Computed values

Q: What does ωB97M-V//ωB97X-D3(BJ) give for gas-phase ligand exchange between ScCl<sub>3</sub> and Si<sub>2</sub>H<sub>6</sub> to form ScHCl<sub>2</sub> and SiH<sub>3</sub>SiH<sub>2</sub>Cl (remark: not checked against measurements)?
A: The 298 K reaction enthalpy is 128.6 kJ/mol, the free enthalpy of reaction Δ<sub>r</sub>G at 100 °C and 1 bar is 118.4 kJ/mol, the free enthalpy of reaction Δ<sub>r</sub>G at 200 °C and 1 bar is 115.3 kJ/mol, the free enthalpy of reaction Δ<sub>r</sub>G at 300 °C and 1 bar is 112.2 kJ/mol and the free enthalpy of reaction Δ<sub>r</sub>G at 400 °C and 1 bar is 108.9 kJ/mol.

Q: What does PBE0-D3(BJ) give for the gas-phase reaction [B(OEt)3]2 → 2 B(OEt)3 (remark: not checked against measurements; the dimer is a loose pair)?
A: The dissociation enthalpy ΔH at 298 K is 27.8 kJ/mol and the entropy change of the reaction at 298 K and 1 bar is 179 J/(mol K).

Task: estimate the HSE06 result for a Ga-for-Y substitution in yttrium aluminum garnet (YAG) (remark: a charge may not be stable; the carriers may be the host's own; the host's gap may be too narrow).
Answer: (+3/+2) charge transition level above the VBM 0.06 eV and (+3/+2) charge transition level below the CBM 6.24 eV

Q: What does r²SCAN+rVV10 give for AlMe2Cl adsorbed on bare CoSi2(111), ending in a Si-Co-Si trilayer (molecular adsorption, coverage 0.91 nm⁻²) (remark: at best metastable, as a reacted form is lower in r2SCAN+rVV10)?
A: The shortest bond from adsorbate Al to surface Co is 2.56 Å, the shortest bond from adsorbate Cl to surface Si is 2.21 Å, the largest change in Al-Cl bond length on adsorption is 0.324 Å and the largest change in Al-C bond length on adsorption is 0.041 Å.

Task: estimate the r²SCAN+rVV10 result for the reaction [C6H13S]* + HfCp(NMe2)3 → NMe2* + [C6H13S]Hf(C5H5)(NMe2)2 (HfCp(NMe2)3 = (cyclopentadienyl)tris(dimethylamido)hafnium) at a full inhibitor layer of hexanethiol (bound by HexSH + OH* → C6H13S* + H2O; 4.2 per nm²) on amorphous HfO<sub>2</sub> surface bearing 6.7 OH groups per nm² (surface cell area 1.19 nm²) (remark: not checked against measurements; in the adsorbed product the ligand only bridges to the surface; one patch of a glass that a learned potential made; other bonds change too).
Answer: reaction energy before product desorption, relative to the separated reactants 1.93 eV

Task: estimate the HSE06-D3(BJ)//r²SCAN+rVV10 result for the reaction Hf* + F* + HI(g) → HfI* + HF(g) at the added Hf atom (originally bonded to 6 F) on HfF<sub>4</sub> (100) with one HfF<sub>4</sub> unit added (1.52 nm² supercell) (remark: not checked against measurements).
Answer: ligand uptake energy (negative = exothermic) 0.13 eV

Q: What does HSE06 give for oxygen vacancy (V_O) close to the interface between amorphous HfO<sub>2</sub> and amorphous InGa<sub>3</sub>Zn<sub>2</sub>O<sub>8</sub> (layer: amorphous InGa<sub>3</sub>Zn<sub>2</sub>O<sub>8</sub>, distance from interface 1: 4.1 Å, bonded atoms: 1 Ga + 2 In) (remark: one site in one model)?
A: The total spin magnetisation in charge state +1 is 1 Bohr magnetons, the R<sub>min</sub>(In-In) across the vacancy (charge +1) is 3.61 Å and the largest atomic Hirshfeld spin population, on In, charge state +1 is 0.27 Bohr magnetons.

Q: What does PBEsol give for wurtzite-structure GaN with 16.7% of its cation sites occupied by Y ((0001) layer biaxially strained by 0%, one quasi-random Ga<sub>40</sub>Y<sub>8</sub>N<sub>48</sub> structure, one polar domain) (remark: not checked against measurements)?
A: The elastic stiffness constant C<sub>11</sub> is 274 GPa, the elastic stiffness constant C<sub>12</sub> is 127 GPa, the elastic stiffness constant C<sub>13</sub> is 110 GPa, the elastic stiffness constant C<sub>33</sub> is 267 GPa and the elastic stiffness constant C<sub>44</sub> is 72 GPa.

Q: What does r²SCAN-D4//ωB97X-D3(BJ) give for the gas-phase dissociative ionization e⁻ + CoCp(NH3) → Co(NH3) + Cp⁺ + 2 e⁻ (remark: not checked against measurements; a ground state's spin is unsure)?
A: The 0 K thermochemical threshold energy is 11.72 eV.

Task: estimate the optB88-vdW//rev-vdW-DF2 result for dissociation of adsorbed AlH<sub>2</sub>(N(CH<sub>3</sub>)<sub>3</sub>) into adsorbed AlH(N(CH<sub>3</sub>)<sub>3</sub>) and an adsorbed H atom on the (110) surface of W (remark: the same calculation in rev-vdW-DF2 missed its lab check).
Answer: E<sub>a</sub> from the adsorbed reactant 0.15 eV

Q: What does r²SCAN+rVV10//rev-vdW-DF2 give for the reaction H2* → 2 H* on Ir(111) precovered with 13.6 F per nm² (1.03 nm² cell) (remark: the same calculation in rev-vdW-DF2 missed its lab check on clean surfaces' barriers)?
A: The E<sub>a</sub> from the adsorbed reactant is 0.35 eV, the activation barrier for the back reaction starting from separately adsorbed products is 0.36 eV and the E<sub>TS</sub> − E(gas-phase reactant) is -0.75 eV.

Q: What does r²SCAN with a full core hole give for an O atom (neighbours Zn at 1.92 Å (which has 4 O), Zn at 1.94 Å (5 O), In at 2.08 Å (5 O)) in amorphous multicomponent oxide with In, Ga and Zn cations in a mole ratio of 1:3:6 (quenched sample no. 2, free of defects, convolved with a 1 eV broadening function, energies calibrated on the observed peak of ZnO) (remark: not checked against measurements; a learned potential made the glass)?
A: The O K-edge XANES peak height (absolute cross section, peak 1 of 2) is 1.10 Mb and the X-ray absorption cross-section σ at the 2nd of 2 O K-edge peaks is 0.43 Mb.

Task: estimate the r²SCAN+rVV10 result for the reaction Mo(NtBu)2(NMe2)2 → Mo(NtBu)2(NMe2)* + NMe2* (Mo(NtBu)2(NMe2)2 = bis(tert-butylimido)bis(dimethylamido)molybdenum) at a full inhibitor layer of acetylacetone (enol) (bound by Hacac → C5H7O2* + ½ H2; 3.3 per nm²) on clean Mo(110) (surface cell area 1.54 nm²) (remark: not checked against measurements; from a constrained structure, not a true saddle).
Answer: apparent barrier (transition state vs. separated reactants) 4.65 eV, ΔE‡ (from the adsorbed state) 5.44 eV and ΔE‡ shift of the TS level by the inhibitor (inhibited − uninhibited, best site on each) 9.31 eV

Q: What does HSE06 give for Pt on Al's site in GaAl7N8 in Cm (an ordered alloy, on the 2a site with 4 N neighbours at a mean 1.90 Å)?
A: The d<sub>min</sub>(Pt–N), q = -1 is 2.10 Å, the magnitude of the Pt displacement from its lattice site for defect charge -1 is 0.28 Å, the d<sub>min</sub>(Pt–N), q = -2 is 2.09 Å, the magnitude of the Pt displacement from its lattice site for defect charge -2 is 0.43 Å, the d<sub>min</sub>(Pt–N), q = -3 is 2.10 Å and the magnitude of the Pt displacement from its lattice site for defect charge -3 is 0.56 Å.

Task: estimate the PBEsol on rescaled r²SCAN geometries result for an unsupported (110) film with a thickness of 1.16 nm, made of silver in Fm-3m, No. 225 (8 ML thick) (remark: not checked against measurements).
Answer: energy per atom relative to the bulk crystal at 0 K 0.215 eV/atom and excess energy normalized by the nominal surface area at 0 K 1.19 J m-2

Q: What does ωB97M-V/C-PCM//B3LYP-D4 give for cleavage by H<sub>3</sub>PO<sub>4</sub> in water of the Si–N bond of a corner SiH-NH unit in the silicon nitride cage cluster Si<sub>4</sub>(NH)<sub>6</sub> with its remaining corners capped by H (3 additional explicit water molecules, 1 M etchant, direct pathway without adduct formation) (remark: this method missed its lab check; ωB97M-V's Si-N barriers are far below those from measured etch rates)?
A: The Δ‡G at 25 °C (greatest increase from the reactants or any preceding local minimum) is 20.6 kJ/mol and the log10 of the pseudo-first-order Eyring rate constant per bond in s⁻¹ at 25 °C and 1 mol/L etchant is 9.2.

Task: estimate the HSE06 on r²SCAN geometries result for an O atom (bonded to 2 In and 2 Zn; 2.49 Å from the defect) at an O vacancy holding one H (charge -1; as H on metal; the missing O was bonded to 1 In, 1 Ga and 2 Zn; nearest metals In at 1.8 Å, Zn at 2.0 Å, Zn at 2.3 Å, Ga at 2.7 Å and Ga at 3.5 Å) in amorphous multicomponent oxide with In, Ga and Zn cations in a mole ratio of 2:1:1 (remark: such values missed their lab check; a learned potential made the glass; it may ionize in a larger cell; metals trap two of the electrons, and in HSE06 such forms are almost never as stable as charge +1).
Answer: ¹⁷O quadrupole coupling C_Q (eQV_zz/h) -1.78 MHz

Task: estimate the r²SCAN with half a core hole result for an O atom (of a hydroxyl; neighbours In at 2.12 Å (which has 6 O), In at 2.20 Å (6 O), In at 2.38 Å (6 O); H at 0.984 Å; 0.98 Å from the defect) at interstitial H (charge +1; as a hydroxyl; nearest metals In at 2.7 Å, In at 2.7 Å, In at 2.8 Å, In at 3.0 Å and In at 3.1 Å) in amorphous multicomponent oxide with In, Ga and Zn cations in a mole ratio of 4:1:1 (remark: such values missed their lab check; a learned potential made the glass; the structure isn't a minimum in HSE06; includes a lasting rearrangement of the glass).
Answer: defect-induced shift of the same atom's O K-edge onset 2.01 eV and shift of the intensity-weighted mean energy of the O K-edge absorption vs. the same atom with the defect absent 1.69 eV

Task: estimate the ωB97M-V//PBE0-D3(BJ) result for the gas-phase reaction TaCl3(OiPr)2 → TaCl2(OiPr)2 + Cl.
Answer: ΔH<sub>diss</sub>(298 K) of the bond 402.3 kJ/mol, G(products) − G(reactants) at 298 K and 1 bar 358 kJ/mol, G(products) − G(reactants) at 500 K and 1 bar 327 kJ/mol and G(products) − G(reactants) at 700 K and 1 bar 296 kJ/mol

Task: estimate the r2SCAN result for an O atom (bonded to 1 Ga and 3 Zn; 3.42 Å from the defect) at interstitial H (charge +1; as a hydroxyl; nearest metals Zn at 2.3 Å, Zn at 2.4 Å, Ga at 2.5 Å, Zn at 2.5 Å and Zn at 2.6 Å) in amorphous Ga-Zn mixed oxide with a molar Ga-to-Zn ratio of 1:2 (remark: such values missed their lab check; a learned potential made the glass; the sign means little, as η is near 1).
Answer: ¹⁷O quadrupole coupling C_Q (eQV_zz/h) -2.08 MHz and η<sub>Q</sub> 0.91

Q: What does transition-state theory on ωB97M-V//r²SCAN+rVV10 give for the etch step (*NH)2(*O)SiF + CH3F(g) → (*NH)(*O)SiF2 + *NH(CH3) (CH3F breaking the Si-N back bond; NH in place of two of the site's O neighbours) on hydroxylated (101) surface of α-cristobalite SiO<sub>2</sub> with 4.9 single silanol groups nm⁻² (1.63 nm² supercell) (remark: r2SCAN+rVV10 missed its lab check on barriers; a lower path may exist)?
A: The log10 of the reaction rate per free site (s⁻¹) from the gas at 1 Torr and 25 °C is -45.2, the log10 of the reaction rate per free site (s⁻¹) from the gas at 1 Torr and 250 °C is -25.2, the log10 of the reaction rate per free site (s⁻¹) from the gas at 1 Torr and 600 °C is -14.3, the log10(k/s⁻¹) from the adsorbed state at 25 °C is -42.6, the log10(k/s⁻¹) from the adsorbed state at 250 °C is -19.6 and the log10(k/s⁻¹) from the adsorbed state at 600 °C is -7.3.

Q: What does PBEsol give for Sc-substituted polar orthorhombic HfO<sub>2</sub> with Sc on 6.25% of cation sites and 1.56% of the O sites vacant to compensate it (σ = 0, Hf<sub>30</sub>Sc<sub>2</sub>O<sub>63</sub> SQS (one configuration), lowest path found for P reversal of 32 f.u., no constraint on the path) (remark: not checked against measurements)?
A: The energy barrier to polarisation reversal, ΔE<sub>b</sub> is 52.1 meV per formula unit.

Task: estimate the ωB97M-V//ωB97X-D3(BJ) result for O loss from Ir(O)H<sub>2</sub>⁺ to give IrH<sub>2</sub>⁺ in the gas phase (remark: not checked against measurements).
Answer: E<sub>diss</sub> at 0 K 3.99 eV

Task: estimate the HSE06 result for the Li-Hf pair (Li<sub>Zn</sub>–Hf<sub>In</sub>) in IGZO in P2/m, No. 10 (no cation disorder, lowest-energy defect geometry at each charge) (remark: the pair may not be bound; not checked against measurements).
Answer: (+2/+1) charge transition level above the VBM 0.11 eV, ∂(ε(+2/+1) − E<sub>VBM</sub>)/∂P -29 meV/GPa and pressure dependence of the (+2/+1) level depth below E<sub>C</sub>, d(E<sub>C</sub> − E<sub>T</sub>)/dP 52 meV/GPa

Q: What does r²SCAN ΔSCF give for an In atom (neighbours O at 2.09, 2.12, 2.17, 2.18, 2.19 and 2.26 Å; nearest metal Ga at 2.87 Å; 2.56 Å from the defect) at interstitial H (charge +1; as a hydroxyl; nearest metals In at 2.6 Å, In at 2.6 Å, In at 2.9 Å, In at 3.2 Å and Ga at 3.4 Å) in amorphous In-Ga mixed oxide with a molar In-to-Ga ratio of 2:1 (remark: not checked against measurements; a learned potential made the glass; without the cell's charged background, about 0.2 eV higher per unit of positive charge)?
A: The In 3d binding energy relative to the average for indium in the defect-free film is -0.21 eV.

Task: estimate the CCSD(T)//ωB97X-D3(BJ) result for the gas-phase ion-pair formation e⁻ + HfOF2 → HfF2⁺ + O⁻ + e⁻ (remark: not checked against measurements).
Answer: 0 K thermochemical threshold energy 13.21 eV

Task: estimate the rev-vdW-DF2 result for CH2NC adsorbed on N-terminated ε-TaN(10-11) (remark: this method missed its lab check).
Answer: formation energy relative to CH<sub>4</sub>(g), NH<sub>3</sub>(g) and H<sub>2</sub>(g) 1.73 eV

Q: What does r²SCAN+rVV10//rev-vdW-DF2 give for the reaction Cu(dmap)2* → Cu(dmap)* + dmap* on Al-terminated θ-CuAl2(001) precovered with 1.1 dmap per nm² (1.83 nm² cell, dmap: 1-dimethylamino-2-propoxide) (remark: the same calculation in rev-vdW-DF2 missed its lab check on clean surfaces' barriers; the surface itself rearranges)?
A: The E<sub>a</sub> from the adsorbed reactant is 0.23 eV and the E<sub>TS</sub> − E(gas-phase reactant) is -4.05 eV.

Task: estimate the PBEsol on rescaled r²SCAN geometries result for an unsupported (100) film with a thickness of 0.68 nm, made of Mo<sub>3</sub>Al intermetallic in Pm-3n, No. 223 (transport at 300 K along the in-plane <100> axis of higher resistivity, slab of 5 atomic layers ending in Al/Mo planes on both sides) (remark: not checked against measurements; functionals differ widely on its moments).
Answer: ballistic conductance per unit width 5.88 G₀/nm, specific ballistic conductance G<sub>b</sub>/A 0.673 ×10¹⁵ S/m², ballistic conductance per area normalized to the bulk value 1.21 and σ/σ<sub>bulk</sub> (same constant τ) 1.01

Q: What does rev-vdW-DF2//r²SCAN+rVV10 give for the reaction HCl(g) → Cl(surface) + 1/2 H2(g) on initially bare Al(100), after adsorbing 18.9 Cl per nm² (1.27 nm² cell) (remark: r2SCAN+rVV10 missed its lab check; a rebuilt layer, which a real surface needn't reach)?
A: The mean ΔE<sub>rxn</sub> from zero up to this coverage is -1.25 eV.

Task: estimate the r²SCAN+rVV10 result for a neutral Ga atom on Ge's site in H-covered Ge(001)-2×1 (1.28 nm² cell).
Answer: mean bond length ⟨d(Ga–host)⟩ for Ga at a site in the 6th atomic layer 2.43 Å, mean length of the Ga atom's bonds to the host (in the ninth atomic layer) 2.43 Å and mean length of the Ga atom's bonds to the host (in the top atomic layer, without that site's H) 2.42 Å

Task: estimate the r²SCAN+rVV10 result for the reaction Si-C + HF → Si-F + H-C of one molecule with one Si-C bond in hydrogenated amorphous silicon carbide (SiC:H) with 42% H (modelled as Si40C44H60) (at one 1.92 Å bond picked as typical, with the attacked Si bonded to 4 C, and the leaving C to 2 H and 2 Si at angles of 103°, 109° and 120° to the bond, with the molecule beside it, before it reacts) (remark: the glass is a bond-switching model).
Answer: Si(attacked)–C(leaving) distance 1.93 Å, Si···F separation of the attacked centre and the guest molecule's F 3.24 Å, distance between the F of the molecule and the transferred H 0.99 Å and distance between the leaving C and the transferred H 2.66 Å